First-principles data

We ran r²SCAN on rubidium hexafluorobromate(V) [No. 166] and found that its density is 3.52 g/cc, its energy relative to competing phases is -60 meV/atom and its cohesive energy (E_coh) is 2.49 eV per atom. When RbCl (Fm-3m) is measured, the cohesive energy is 151.6 kcal/mol, or 3.287 eV per atom. When RbCl (phase not stated) is measured, the density is 2800 kg/m³ (cubic). We ran r2SCAN+rVV10 on B2 rubidium chloride and found that its density is 3.42 g/cc, its energy relative to competing phases is -357 meV/atom and its cohesive energy (E_coh) is 3.35 eV per atom. Experiment gives GaSbO4 (tetragonal, P42/mnm) a density of 6.57 g/cm³ (powder, from lattice parameters, X-ray density). When gallium antimonate [No. 65] is calculated with r2SCAN+rVV10, the density is 6.62 g/cc, the energy relative to competing phases is -102 meV/atom and the cohesive energy (E_coh) is 4.74 eV per atom. When HfSrN2 [No. 129] is calculated with r²SCAN, the density is 7.33 g/cc, the energy relative to competing phases is -93 meV/atom and the cohesive energy (E_coh) is 6.05 eV per atom. We ran r2SCAN+rVV10 on Cs2GeI4 [No. 42] and found that its density is 4.35 g/cc, its energy relative to competing phases is 14 meV/atom and its cohesive energy (E_coh) is 2.80 eV per atom. When ZnKPS4 [No. 82] is calculated with r2SCAN+rVV10, the density is 2.66 g/cc, the energy relative to competing phases is 36 meV/atom and the cohesive energy (E_coh) is 3.45 eV per atom. We ran r2SCAN+rVV10 on IrCaAs [No. 198] and found that its density is 7.95 g/cc, its cohesive energy (E_coh) is 5.11 eV per atom and its total DOS at the Fermi energy is 0.199 per eV per atom. When Pt2PdTa [No. 11] is calculated with r²SCAN, the density is 18.25 g/cc, the energy relative to competing phases is -39 meV/atom, the cohesive energy (E_coh) is 6.55 eV per atom and the total DOS at the Fermi energy is 0.30 per eV per atom. We ran r²SCAN on Li6B2H [No. 187] and found that its density is 0.84 g/cc, its energy relative to competing phases is 74 meV/atom, its cohesive energy (E_coh) is 2.83 eV per atom and its total DOS at the Fermi energy is 0.22 per eV per atom. We ran r²SCAN on LuNiGa2 [Cmcm] and found that its density is 9.54 g/cc, its energy relative to competing phases is -44 meV/atom, its cohesive energy (E_coh) is 4.35 eV per atom and its total DOS at the Fermi energy is 0.33 per eV per atom. We ran r2SCAN+rVV10 on AuPo2Cl [Cmcm] and found that its density is 9.43 g/cc, its energy relative to competing phases is -29 meV/atom, its cohesive energy (E_coh) is 2.84 eV per atom and its total DOS at the Fermi energy is 0.10 per eV per atom. We ran r²SCAN on Th3As4 [No. 220] and found that its density is 9.37 g/cc, its energy relative to competing phases is -115 meV/atom and its cohesive energy (E_coh) is 5.73 eV per atom. When NH4Cl (solid, Pm-3m) is measured, the density is 1536 kg/m³ (293 K) and the cohesive energy is 1780 kJ/mol (standard enthalpy of atomization). We ran r2SCAN+rVV10 on NH4Cl [P-43m] and found that its density is 1.62 g/cc, its energy relative to competing phases is -92 meV/atom and its cohesive energy (E_coh) is 3.28 eV per atom. We ran GGA-PBEsol on AuSb3 [No. 166] and found that its density is 9.23 g/cc and its total DOS at the Fermi energy is 0.48 per eV per atom. We ran r2SCAN+rVV10 on Pb4Ta5Te2Se8 [R3m] and found that its density is 9.27 g/cc, its energy relative to competing phases is 50 meV/atom, its cohesive energy (E_coh) is 4.94 eV per atom and its total DOS at the Fermi energy is 0.54 per eV per atom. We ran r²SCAN on BiPd2Ho [No. 225] and found that its density is 12.04 g/cc, its energy relative to competing phases is 113 meV/atom and its total DOS at the Fermi energy is 0.26 per eV per atom. When TiHgCs2Cl6 [No. 225] is calculated with r2SCAN+rVV10, the density is 3.70 g/cc, the energy relative to competing phases is 118 meV/atom and the cohesive energy (E_coh) is 3.40 eV per atom. When Bi2LiNa [No. 225] is calculated with r2SCAN+rVV10, the density is 7.39 g/cc, the energy relative to competing phases is 75 meV/atom, the cohesive energy (E_coh) is 2.29 eV per atom and the total DOS at the Fermi energy is 0.35 per eV per atom. As measured, Tl2GeSe3 (P-1) has a density of 6.81 g/cm³ (triclinic, X-ray density). We ran r2SCAN+rVV10 on Tl2GeSe3 [No. 2] and found that its density is 6.86 g/cc and its cohesive energy (E_coh) is 3.24 eV per atom. We ran r²SCAN on HgKCs2H4F [No. 140] and found that its density is 4.37 g/cc, its energy relative to competing phases is 54 meV/atom and its cohesive energy (E_coh) is 2.19 eV per atom. When TiNa2Br6 [No. 148] is calculated with r2SCAN+rVV10, the density is 3.75 g/cc and the cohesive energy (E_coh) is 3.31 eV per atom. As measured, SbF3 (Ama2) has a density of 4.379 g/cm³ (orthorhombic, 294 K). When SbF3 [Ama2] is calculated with r2SCAN+D4, the density is 4.65 g/cc and the energy relative to competing phases is -80 meV/atom. We ran r²SCAN on lead squarate [No. 123] and found that its density is 4.17 g/cc, its energy relative to competing phases is 415 meV/atom and its cohesive energy (E_coh) is 5.60 eV per atom. Measurements on BiB3O6 (α, C2) find a density of 5.033 g/cm³ (single crystal). We ran r²SCAN on BiBO [No. 13] and found that its density is 4.91 g/cc, its energy relative to competing phases is 105 meV/atom and its cohesive energy (E_coh) is 5.99 eV per atom. When CsCl-type PdYb is calculated with r2SCAN+rVV10, the density is 11.38 g/cc, the energy relative to competing phases is -40 meV/atom, the cohesive energy (E_coh) is 4.18 eV per atom and the total DOS at the Fermi energy is 2.29 per eV per atom. When YSiH [No. 63] is calculated with r²SCAN, the density is 4.33 g/cc, the energy relative to competing phases is -43 meV/atom and the total DOS at the Fermi energy is 0.12 per eV per atom. When Sn2Pd2Mg [No. 115] is calculated with r²SCAN, the density is 6.70 g/cc, the energy relative to competing phases is 290 meV/atom, the cohesive energy (E_coh) is 3.55 eV per atom and the total DOS at the Fermi energy is 0.48 per eV per atom. When Au3Ho [No. 59] is calculated with r²SCAN, the density is 16.08 g/cc, the energy relative to competing phases is -23 meV/atom and the total DOS at the Fermi energy is 0.31 per eV per atom. We ran r²SCAN on Ga2Ca [No. 194] and found that its density is 4.73 g/cc, its energy relative to competing phases is -36 meV/atom, its cohesive energy (E_coh) is 3.19 eV per atom and its total DOS at the Fermi energy is 0.09 per eV per atom. When Sc3Dy2S6 [No. 12] is calculated with r²SCAN, the density is 4.79 g/cc, the energy relative to competing phases is 2 meV/atom and the total DOS at the Fermi energy is 0.42 per eV per atom. We ran r2SCAN+D4 on NF8Br [No. 36] and found that its density is 2.84 g/cc and its energy relative to competing phases is 8 meV/atom. We ran r²SCAN on Cu2LaSrO6 [No. 225] and found that its density is 6.67 g/cc, its energy relative to competing phases is 53 meV/atom, its cohesive energy (E_coh) is 4.97 eV per atom and its total DOS at the Fermi energy is 0.21 per eV per atom.